DFT results

With HSE06 on r2SCAN geometries, we obtain for an O atom (bonded to 3 Ga; 2.97 Å from the defect) at interstitial H (charge -1; as a hydroxyl; nearest metals Ga at 2.4 Å, Ga at 2.4 Å, Ga at 2.8 Å, Ga at 3.0 Å and Ga at 3.3 Å) in amorphous Ga2O3 (remark: such values missed their lab check; a learned potential made the glass; metals trap two of the electrons, and in HSE06 such forms are almost never as stable as charge +1; includes a lasting rearrangement of the glass) a ¹⁷O quadrupolar coupling constant C_Q of 5.54 MHz.

With HSE06 on r2SCAN geometries, we obtain for an O atom (bonded to 2 In and 1 Ga; 3.84 Å from the defect) at interstitial H (charge -1; as a hydroxyl; nearest metals Zn at 2.7 Å, Ga at 2.7 Å, Zn at 2.7 Å, In at 2.8 Å and In at 3.0 Å) in amorphous indium gallium zinc oxide with an atomic ratio of In:Ga:Zn = 4:2:3 (remark: such values missed their lab check; a learned potential made the glass; metals trap two of the electrons, and in HSE06 such forms are almost never as stable as charge +1; includes a lasting rearrangement of the glass) a ¹⁷O quadrupolar coupling constant C_Q of 3.77 MHz.

Calculations on an O atom (bonded to 2 In and 1 Ga at 1.84 to 2.17 Å) in amorphous indium gallium zinc oxide with an atomic ratio of In:Ga:Zn = 4:1:1 (defect-free, melt-quenched sample 2) with LAK on r2SCAN geometries (remark: such values missed their lab check; a learned potential made the glass) yield a ¹⁷O quadrupolar coupling constant C_Q of -3.64 MHz.

With LAK on r2SCAN geometries, we obtain for an O atom (bonded to 2 In and 1 Ga; 2.86 Å from the defect) at an O vacancy holding one H (charge -1; as H on metal; the missing O was bonded to 2 Ga and 1 Zn; nearest metals In at 2.0 Å, In at 2.1 Å, In at 2.4 Å, Ga at 2.8 Å and Ga at 3.5 Å) in amorphous InGaZnO4 (remark: such values missed their lab check; a learned potential made the glass; it may ionize in a larger cell; metals trap two of the electrons, and in HSE06 such forms are almost never as stable as charge +1) a ¹⁷O quadrupolar coupling constant C_Q of -4.40 MHz.